DFT results

orthorhombic YInO3 (Pnma), shear strain of +0.75% between the [001] and [010] directions | SG4 | calculated direct band gap 2.733 eV
Ta4W (R-3m), -3% uniaxial strain along [11-20] | r2SCAN+SOC | mean atomic volume 17.4 Å^3/atom
monoclinic CoIrSb2Te2 (P2_1) | SevenNet-0 (machine-learned potential) | aggregate shear-wave velocity V_S 1.831 km s⁻¹ | Debye temperature from elastic constants 219.8 K
trigonal In2Ga2PAs3 (P3m1) | SOGGA | formation energy per atom -0.17 eV per atom